Cs2ScCoBr6 (space group P-3m1), (10-10) surface, 19.7 Å film by DFT (LDA) -> magnetic moment per atom 0.20 μ_B/atom
AgCu4In (space group F-43m, no. 216) by DFT-PBEsol -> density of states N(E) averaged over approximately E_F ± 0.4 eV 0.348 states/eV per atom
Na3LiO4 (space group Cm) by DFT (r2SCAN) (remark: doubtful) -> hole eff. mass (directional harmonic avg.) 4.034 m_e
wurtzite AlN (space group P63mc), Br substituting for N, 1 in 36 by DFT-PBEsol -> theoretical largest spacing between adjacent energy levels near the Fermi level 3.698 eV, theoretical E_LUMO − E_HOMO 0.000 eV [experiment: undoped AlN (P63mc): band gap = 6.28 eV]
BiSb3S3Te3, ultrathin sheet by hybrid DFT (HSE06) -> theoretical largest spacing between adjacent energy levels near the Fermi level 1.000 eV, theoretical E_LUMO − E_HOMO 1.000 eV
NaICl2(10-10) surface (space group P63/mmc, no. 194), 11.4 Å slab by hybrid DFT (HSE06) -> theoretical band gap 2.59 eV
LaScNiS3 (space group P21/m), (010) surface, 9.3 Å film by HLE16 -> VBM depth below vacuum 5.39 eV
ScCo4Au (space group F-43m, no. 216), neutral Co_Sc center, 24-atom supercell by PBEsol+DMFT -> largest paramagnetic-state d-shell local moment at long times 1.256 μB, max. d-shell μ_inst 1.791 μB